Simulation summary

α-ZrBa$_2$F$_8$ was studied in r2SCAN, where its r.m.s. amplitude of vibration of barium parallel to the a axis at 298 K equals 0.103 Å, its rms vibrational amplitude of Ba in the b direction at 298 K equals 0.096 Å, its rms displacement of Ba along c at 298 K equals 0.089 Å, its r.m.s. amplitude of vibration of zirconium parallel to the a axis at 298 K equals 0.087 Å, its rms vibrational amplitude of Zr in the b direction at 298 K equals 0.078 Å and its rms displacement of Zr along c at 298 K equals 0.076 Å.
MgHgSeS (R3m) was studied in r²SCAN+SOC (remark: The undoped crystal's own electrons and holes change the coefficient by 10 μV/K or more up to 10¹⁸ per cm³ at 900 K, and the second set's often at heavier doping and lower temperature too. Those values hang on the gap, and on giving electrons and holes the same relaxation time. r2SCAN usually makes a gap too narrow. HSE06 gives these bands a gap of 1.12 eV), where its intrinsic Seebeck coefficient at 600 K equals -431 μV/K and its intrinsic Seebeck coefficient at 900 K equals -294 μV/K.